DFT results

monoclinic ZrO2 in P21/c, As on Zr's site, charge -1 by r2SCAN meta-GGA -> Bader effective charge of an individual Zr atom at a distance of 3.5 Å from the defect center 2.66 e, q_Bader(O) averaged over 2 atoms 3.5 Å from the defect center -1.33 e, Bader effective charge of an individual Zr atom at a distance of 3.6 Å from the defect center 2.66 e, Bader effective charge of an individual Zr atom at a distance of 3.7 Å from the defect center 2.65 e, Bader effective charge of an individual O atom at a distance of 3.7 Å from the defect center -1.30 e, Bader effective charge of an individual O atom at a distance of 4.7 Å from the defect center -1.30 e